Within DFT (r2SCAN), a (1-10) slab of TlSr16Bi8Sc6RhO48 in P-1, #2 (remark: may be polar) is found to have a γ_surf of 1.16 J/m^2.

The (101) surface of Ca3Ag8PtV16O48 in P4 was studied in DFT (r2SCAN) (remark: may be polar), where its γ_surf equals 0.68 J/m^2.

A (013) slab of Pd2RhTe3 in Pnma, #62 was studied in DFT (r2SCAN), where its γ_surf equals 0.51 J/m^2.

The (110) surface of NaSr15Ir8Ta8O48 in I-4 was studied in DFT (r2SCAN), where its γ_surf equals 1.43 J/m^2.

Within DFT (r2SCAN), a (10-12) slab of ScNi3Cu2 in P63mc, #186 (no spin) is found to have a γ_surf of 1.99 J/m^2.

A (001) slab of NaSr23MnW7N32 in Cm, #8 (no spin) was studied in DFT (r2SCAN), where its γ_surf equals 0.72 J/m^2.

Within DFT (r2SCAN), a (110) slab of Cs2SnTeSe2 in C2/m, #12 is found to have a γ_surf of 0.14 J/m^2.

A (001) slab of Cs6Pb5InBr18 in P21, #4 was studied in r²SCAN+rVV10 (remark: perhaps lowered by a distortion), where its γ_surf equals 0.20 J/m^2.

A (011) slab of TiP2 in Pnma, #62 was studied in DFT (r2SCAN), where its γ_surf equals 1.20 J/m^2.

Within DFT (r2SCAN), a (111) slab of PdPtIn2 in Cmcm, #63 is found to have a γ_surf of 0.90 J/m^2.

Within DFT (PBEsol), a (11-22) slab of Zr5As3O in P63/mcm, #193 is found to have a γ_surf of 1.42 J/m^2.

The (100) surface of SnGe3(SeO3)8 in P21/c was studied in r²SCAN+rVV10, where its γ_surf equals 0.95 J/m^2.

Within DFT (r2SCAN), a (110) slab of NbRh3 in Pm-3m, #221 is found to have a γ_surf of 2.75 J/m^2.

Within DFT (r2SCAN), a (105) slab of La3Pd4Sb4 in Immm, #71 is found to have a γ_surf of 0.80 J/m^2.

A (332) slab of MgCd2BeS4 in C2221, #20 was studied in DFT (r2SCAN), where its γ_surf equals 0.46 J/m^2.

A (010) slab of Sc3Sb2Se in Immm, #71 was studied in DFT (r2SCAN), where its γ_surf equals 0.54 J/m^2.

Within DFT (r2SCAN), the (100) surface of Ba3GaO in Pm-3m is found to have a γ_surf of 0.43 J/m^2.

Within DFT (r2SCAN), a (010) slab of Cs3PS4 in Pnma, #62 is found to have a γ_surf of 0.19 J/m^2.

Within r²SCAN+rVV10, the (511) surface of LiRh4In5 in Cmmm is found to have a γ_surf of 1.28 J/m^2.

Within DFT (r2SCAN), a (310) slab of Fe5Co3 in Im-3m, #229 is found to have a γ_surf of 2.91 J/m^2.

Within DFT (r2SCAN), the (010) surface of Na4ZnTeO6 in C2/m is found to have a γ_surf of 0.71 J/m^2.

Within r²SCAN+rVV10, the (010) surface of Mg2CdTe3 in Cmc21 is found to have a γ_surf of 0.40 J/m^2.

A (01-18) slab of YHf2ZrN4 in R-3m, #166 was studied in DFT (PBEsol), where its γ_surf equals 1.56 J/m^2.

Within DFT (r2SCAN), a (111) slab of ZrCoBi in F-43m, #216 (no spin) (remark: may be polar) is found to have a γ_surf of 1.69 J/m^2.

A (0001) slab of CaScO2 in R-3m, #166 was studied in DFT (r2SCAN), where its γ_surf equals 0.93 J/m^2.

Within DFT (r2SCAN), a (001) slab of Ti2Ir3Al in C2/m, #12 is found to have a γ_surf of 2.35 J/m^2.

A (01-12) slab of Ca3(AsO4)2 in R-3c, #167 was studied in DFT (r2SCAN) (remark: perhaps lowered by a distortion), where its γ_surf equals 1.05 J/m^2.

Within DFT (r2SCAN), the (10-1) surface of TaSb2 in C2/m is found to have a γ_surf of 0.89 J/m^2.

Within DFT (r2SCAN), a (211) slab of L12 Pt3Sn is found to have a γ_surf of 1.58 J/m^2.

Within DFT (r2SCAN), a (10-12) slab of MgScTa2N4 in P-3m1, #164 is found to have a γ_surf of 2.26 J/m^2.

Within DFT (r2SCAN), a (100) slab of In4Se5S in C2/m, #12 is found to have a γ_surf of 0.16 J/m^2.

A (0001) slab of Th3Be2GaSi4 in P-3m1, #164 was studied in DFT (r2SCAN), where its γ_surf equals 0.34 J/m^2.